α-C3Mg2(001), 5.6 Å thick by DFT-LDA (remark: doubtful: it includes the strain energy of another functional's geometry) → specific surface energy 1.18 J m⁻²
Al2CuMgPd2Y3(010) (Amm2), 18.5 Å thick by rMS-RPBEl (remark: doubtful: it includes the strain energy of another functional's geometry) → specific surface energy 1.42 J m⁻²
KO3Ru(10-11) (R-3m), 13.4 Å thick by DFT (r2SCAN) → specific surface energy 0.47 J m⁻²
Y5Bi4S (I4/m), (001) surface, 6.1 Å film by r²SCAN+SOC (remark: doubtful: it includes the strain energy of another functional's geometry) → specific surface energy 0.48 J m⁻²
PbPo2Sn(11-20) (R-3m), 9.2 Å thick by optB88-vdW (remark: doubtful: it includes the strain energy of another functional's geometry) → specific surface energy 0.36 J m⁻²
Al2AsP(100) (Pmn21), 3.9 Å thick by hybrid DFT (HSE06) → specific surface energy 0.68 J m⁻²
V2FePt6 (P-62m), (10-10) surface, 12.7 Å film by r²SCAN+rVV10 (remark: not the ground state; doubtful: it includes the strain energy of another functional's geometry) → specific surface energy 2.54 J m⁻²
GeNiV(001) (P21/m), 13.4 Å thick by PET-OMat-S (machine-learned potential) → specific surface energy 2.24 J m⁻²